zinc manganese niobium oxide Zn2Mn2Nb2O9 (P-3c1) | r²SCAN+U | rms displacement of Zn along c at 298 K 0.139 angstrom | rms thermal displacement of Zn atoms normal to the c axis at 298 K 0.082 angstrom | rms displacement of Mn along c at 298 K 0.092 angstrom | rms thermal displacement of Mn atoms normal to the c axis at 298 K 0.080 angstrom | rms displacement of Nb along c at 298 K 0.064 angstrom | rms thermal displacement of Nb atoms normal to the c axis at 298 K 0.069 angstrom
strontium palladium oxide Sr4PdO6 (R-3c) | r²SCAN | rms displacement of Sr along c at 298 K 0.077 angstrom | rms thermal displacement of Sr atoms normal to the c axis at 298 K 0.080 angstrom | rms displacement of Pd along c at 298 K 0.056 angstrom | rms thermal displacement of Pd atoms normal to the c axis at 298 K 0.059 angstrom | rms displacement of O along c at 298 K 0.080 angstrom | rms thermal displacement of O atoms normal to the c axis at 298 K 0.086 angstrom
KEuMo2O8 (P-1) | r²SCAN | r.m.s. amplitude of vibration of potassium parallel to the a axis at 298 K 0.139 angstrom | u_rms(K) along b at 298 K 0.118 angstrom | rms displacement of K along c at 298 K 0.116 angstrom | r.m.s. amplitude of vibration of europium parallel to the a axis at 298 K 0.081 angstrom | u_rms(Eu) along b at 298 K 0.080 angstrom | rms displacement of Eu along c at 298 K 0.088 angstrom
BaGe2O5 (Cmce) | r²SCAN | r.m.s. amplitude of vibration of barium parallel to the a axis at 298 K 0.069 angstrom | u_rms(Ba) along b at 298 K 0.072 angstrom | rms displacement of Ba along c at 298 K 0.096 angstrom | r.m.s. amplitude of vibration of germanium parallel to the a axis at 298 K 0.059 angstrom | u_rms(Ge) along b at 298 K 0.060 angstrom | rms displacement of Ge along c at 298 K 0.067 angstrom